First-principles data

Task: estimate the MACE-MPA-0 (machine-learned potential) result for Cr<sub>6</sub>PdPtN<sub>2</sub> (Fm-3m, No. 225) (remark: doubtful: the cell and its end members may not have kept one structure).
Answer: energy of mixing from Cr3PtN and Cr3PdN in the Pm-3m structure -1.543 meV/atom